DFT-r2SCAN gives a neutral sulfur-on-lead antisite (next to 5 S and 1 Se) in orthorhombic Pb$_{4}$S$_{3}$Se in Fmm2, No. 42 (32-atom cell) an average outward displacement of the defect's nearest neighbors of 0.088 Å and a maximum change in position of a host atom of 0.295 Å. DFT-r2SCAN predicts that a film, in (100) orientation, of TaVMo (about 8 Å thick (on the ordered crystal's own axes), with Ti for the outermost V) has a WF of 3.76 eV.